Computed values

Crystal  Space group  Case  Method  Remark  Result
monoclinic ZrO2  P21/c  C on Zr's site, neutral, C relaxed off the site, like an interstitial beside a vacancy, 1e20 defects/cm³, averaged over directions  HSE06 (partly with r²SCAN force constants) + T-matrix and Boltzmann transport  the same calculation in r2SCAN missed its lab check; the host's anharmonic force constants fit less well than usual  κ_lat at 300 K with the defects modeled as pure mass disorder 10.7 W/(m K); κ_lat at 300 K with the defect modeled as a pure force-constant perturbation 8.03 W/(m K)
the gas-phase dissociative ionization e⁻ + TiCpCl2 → TiCpCl⁺ + Cl + 2 e⁻  -  -  CCSD(T)//ωB97X-D3(BJ)  not checked against measurements  thermochemical threshold E_th(0 K) 11.33 eV